First-principles data

[r²SCAN+rVV10] Ir(111) (clean surface), surface Ir atom (bonded to 9 Ir, and to W of the adsorbate; 0.2 Å above the adsorbate-free surface's top heavy atom; one of 2 alike) beside the adsorbed product of the step WCl4* → WCl3* + Cl* (earlier: WCl5 dissociates at its bond to Cl), adsorption density 0.98 nm⁻² (remark: the product may have lower forms): shortest bond length Ir-Ir = 2.63 Å, longest bond length Ir-Ir = 2.93 Å, bond length Ir-W (to the adsorbate) = 2.39 Å